Calculations on ZrCoF6 [No. 2] with r2SCAN+U yield a ΔHf of -3.40 eV/atom.
With r2SCAN+rVV10, we obtain for MgBr2 [No. 227] (nonmagnetic calculation) a volume of 26.4 Å³ per atom.
Calculations on Ag5SbSe4 [Cmc21] with HSE06 yield a calculated minimum direct band gap of 0.96 eV and a calculated fundamental gap including spin–orbit effects of 0.96 eV.
Calculations on PtCo2Cl6 [No. 164] with r2SCAN+U yield a volume of 22.7 Å³ per atom.